Simulation summary

At the DFT-r2SCAN level, the Ca(Na) defect in Cs2NaCoF6 [R-3m] (site fraction 1/4) shows a net spin moment of the cell of 15 μB.
According to DFT-HSE06, the (110) facet of BiNbO4 [Cmc21] (film thickness 11.3 Å) has an ionization energy of 7.32 eV.
According to r2SCAN+D3(BJ), the O(N) defect (next to 2 Al and 2 Ga) in Ga2Al2NP3 [Pm] (site fraction 1/4) has a substitution energy of -1.54 eV.
At the SOGGA level, a (110) surface slab of Ni2AgSi (ca. 8 Å thick, in the ordered crystal's own setting) shows a density of states within about 0.2 eV of the Fermi level of 0.491 states/eV per atom.
At the r2SCAN-L level, the (11-20) facet of CsBrF6 [R-3m] (film thickness 8.6 Å) (remark: doubtful: it includes the strain energy of another functional's geometry) shows a surface energy of 0.12 J/m2.
According to DFT-PBEsol, the (001) facet of IrIn2O6 [Pnnm] (film thickness 13.1 Å) has a work function of 4.90 eV.
At the HSE06+D3(BJ) level, Mo2Re2S5Te2Se [Pm] shows a calculated band gap of 0.00 eV.
At the DFT-r2SCAN level, Y4Ir2Pd [R-3m] shows a lattice constant a of 4.833 Å and a lattice constant c of 23.67 Å.
At the DFT-PBEsol level, the Pb(Ga) defect in Y4Cu2ZnGa [R-3m] (site fraction 1/4) shows a density of states within about 0.4 eV of the Fermi level of 0.847 states/eV per atom.
At the DFT-HSE06 level, the (001) facet of KAl2NbO6 [C2/c] (film thickness 5.7 Å) shows an electron affinity of 1.60 eV.
According to DFT-r2SCAN, the (001) facet of Li2SnF6 [P42/mnm] (film thickness 4.6 Å) has a surface energy of 0.34 J/m2.
At the DFT-r2SCAN level, the As(P) defect in Hf2PSe [R3m] (14.3% As substitution) shows a density of states within about 0.4 eV of the Fermi level of 0.551 states/eV per atom.